1. hexagonal TaNi6In (P-6m2): r2SCAN density ρ 11.01 g/cm³, mean NN distance 2.507 angstrom, cell parameter a 5.186 angstrom, lattice parameter c 4.197 angstrom, mean bond length between the In site and its 12 nearest neighbours 2.611 angstrom
2. tetragonal Sb4AlNAs4 (I-4), -0.5% uniaxial strain along [110]: HSE06 (remark: doubtful) theoretical E_g^dir 0.552 eV
3. rhombohedral LiCuHfBr6 (R3), +0.75% shear strain between [1-100] and [0001]: r2SCAN+D3(BJ) mean NN distance 2.477 angstrom, minimum first-shell distance around Hf 2.544 angstrom, longest Hf bond length in the first coordination shell 2.704 angstrom
4. rhombohedral ScCuSe2 (R-3m): PBEsol volume per atom 24.3 Å^3/atom
5. tetragonal Y2CoCuC (P4/mmm), on the lattice of Y2CoPdC: r2SCAN mean NN distance 2.319 angstrom, mean bond length between the Cu site and its 8 nearest neighbours 3.058 angstrom
6. HfTaGa (P4/nmm): HSE06 DOS within ~0.2 eV of E_F 0.544 states/eV per atom
7. tetragonal MnCo5P (P4/mmm): MACE-MPA-0 (machine-learned potential) (remark: without LO-TO splitting) top zone-centre optical mode 381 cm-1
8. tetragonal ZnHfN2 (I-42d): PBEsol volume per atom 13.3 Å^3/atom
9. tetragonal PbMg4SeTe4 (I4/mmm), at 6 GPa: PBEsol (remark: doubtful: two programs disagree under PBEsol) direction-averaged optical dielectric constant 12.59, direction-averaged n(0) 3.548
10. trigonal ordered Ta1.5Nb0.5N (P3m1): HSE06 DOS within ~0.2 eV of E_F 0.338 states/eV per atom
11. monoclinic BeCdZn2Te4 (Cm): PBEsol (remark: without LO-TO splitting) top zone-centre optical mode 447 cm-1
12. hexagonal TiRuSi (P-62m): r2SCAN formation energy from the elements -0.90 eV/atom